monoclinic ZrO2 in P21/c, interstitial Co by DFT (r2SCAN) (remark: this charge state isn't settled) => nearest-neighbour Co–O distance, charge state +1 1.99 angstrom
Si2ON2 in Cmc21, Co on Si's site by hybrid DFT (HSE06) => nearest-neighbour Co–O distance, charge state +1 1.74 angstrom, off-center distance of the Co dopant, charge state +1 0.17 angstrom, nearest-neighbour Co–O distance, charge state 0 1.77 angstrom, off-center distance of the Co dopant, charge state 0 0.04 angstrom, nearest-neighbour Co–O distance, charge state -1 1.79 angstrom, off-center distance of the Co dopant, charge state -1 0.10 angstrom
tetragonal BaTiO3 in P4mm, Co on Ti's site by hybrid DFT (HSE06) (remark: the perfect host is probably unstable at 0 K) => nearest-neighbour Co–O distance, charge state +3 1.69 angstrom, off-center distance of the Co dopant, charge state +3 0.41 angstrom, nearest-neighbour Co–O distance, charge state -1 1.78 angstrom, off-center distance of the Co dopant, charge state -1 0.03 angstrom, nearest-neighbour Co–O distance, charge state -2 2.09 angstrom, off-center distance of the Co dopant, charge state -2 0.10 angstrom
bromellite (BeO), interstitial cobalt (Co_{i}) by DD-RSH-CAM (remark: the guest may have taken a host atom's site) => nearest-neighbour Co–O distance, charge state +2 1.82 angstrom
ZnO, interstitial cobalt (Co_{i}) by DD-RSH-CAM (remark: this charge state isn't settled) => nearest-neighbour Co–O distance, charge state +3 1.76 angstrom, nearest-neighbour Co–O distance, charge state +2 2.02 angstrom